Calculated properties

Q: What does harmonic transition-state theory on rev-vdW-DF2 give for the reaction MoCp2* → Mo(cyclo[CCHCHCHCH])(Cp)* + H* on Mo(110) (remark: this method missed its lab check on barriers)?
A: The log10(kf/s⁻¹) at 200 °C is 5.5, the log10(kf/s⁻¹) at 300 °C is 6.8, the log10(kf/s⁻¹) at 400 °C is 7.7 and the log10 of the reverse rate coefficient in s⁻¹ per surface site at 300 °C, for unit coverages of the reacting species is 0.6.

Q: What does harmonic transition-state theory on rev-vdW-DF2 give for the surface reaction Ru(CH₃)Cl₃* + H* ⟶ RuCl₃* + CH₄* on the Ru(0001) slab (remark: this method missed its lab check on barriers; the saddle is only one stage's, and another may be higher; DFT didn't follow the whole path)?
A: The log10 of the forward reaction rate per site in s⁻¹ at unit coverages and 200 °C is 5.9, the log10 of the forward reaction rate per site in s⁻¹ at unit coverages and 300 °C is 7.2, the log10 of the forward reaction rate per site in s⁻¹ at unit coverages and 400 °C is 8.2 and the log10 of the reverse rate coefficient in s⁻¹ per surface site at 300 °C, for unit coverages of the reacting species is 9.0.